## hexagonal elemental ruthenium [P6₃/mmc, no. 194], decohesion at a (0001) layer of chromium atoms substituting for ruthenium, Γ_Cr = 3.95 nm⁻² (1 per 4 primitive 2D cells), cell charge q = 0, cleaved between atomic planes spaced by 2.13 Å
RPBE on rescaled r2SCAN geometries results
remark: the same calculation in r2SCAN missed its lab check; may be of another magnetic state
change in the relaxed work of separation per Cr atom (its segregation energy from the crystal to the new surface, negative if it embrittles): 0.06 eV
relative change in the relaxed work of separation (from the pure crystal's): 0.7 %